| crystal | case | method | remark | indium-115 quadrupolar coupling C_Q [MHz] | electric field gradient asymmetry parameter |
|---|---|---|---|---|---|
| glassy InGaZnO4 | In atom (with a share of the trapped electrons; neighbours O at 2.10, 2.11, 2.23 and 2.36 Å; nearest metal In at 2.70 Å; 1.76 Å from the defect) at an O vacancy (charge 0; the missing O was bonded to 2 In and 1 Zn; nearest metals In at 1.8 Å, In at 1.8 Å, Zn at 2.9 Å, Zn at 3.4 Å and Ga at 3.6 Å) | LAK on r2SCAN geometries | such values missed their lab check, which had only other elements; a learned potential made the glass | -327 | 0.79 |